Computed values

r2SCAN gives TaAg intermetallic (P4/nmm, tetragonal) a calculated band gap Eg of 0.00 eV. PBEsol gives BaIrO3 (Pm-3m) a calculated band gap Eg of 0.00 eV. When BaIrO3 (9R, C2/m) is measured, the optical gap is 0.15 eV (single crystal, approximate, gap opening below the 180 K magnetic transition). PBE0 gives SnGeSi2O8 (P3m1, trigonal) a calculated band gap Eg of 5.29 eV. GW (G0W0@PBEsol) gives Sc2BiAlO6 (scandium bismuth aluminum oxide) (P-6m2, hexagonal) (at p = 16 GPa) a calculated band gap Eg of 2.42 eV. GW (G0W0@PBEsol) predicts that zirconium germanate (Cmmm, orthorhombic) (using the TiGeO4 cell parameters) has a calculated band gap Eg of 3.60 eV. WC predicts that Re3Fe3Pt2 intermetallic (Amm2, orthorhombic) has a calculated band gap Eg of 0.00 eV. HSE06 gives ScAlN2 (P3m1) a calculated band gap Eg of 4.53 eV. PBEsol gives Ni3Au2Cd3 intermetallic (Pmmm, orthorhombic) a calculated band gap Eg of 0.00 eV. PBEsol predicts that Ba2SnPbO6 (barium tin lead oxide) (P4/mmm, tetragonal) (at p = 4 GPa) has a calculated band gap Eg of 0.00 eV. PBEsol gives KNaFeF4 (potassium sodium iron fluoride) (I4mm, tetragonal) a calculated band gap Eg of 0.32 eV. PBE predicts that ordered Hf1.5Zr0.5N (Amm2, orthorhombic) ((100)-plane biaxial strain: -0.75%) has a calculated band gap Eg of 0.00 eV. HSE06@PBE predicts that a sheet of As4SSe5 has a calculated band gap Eg of 1.26 eV.